- orthorhombic SnGeSi2O8 (#71), +1% uniaxial strain along [100]: PBE0@PBE calculated min. direct gap 5.182 eV
- cubic magnesium aluminum sulfide (MgAl2S4) (#227): DFT (PBE) (remark: without LO-TO splitting) highest optical phonon frequency at Γ 411 cm-1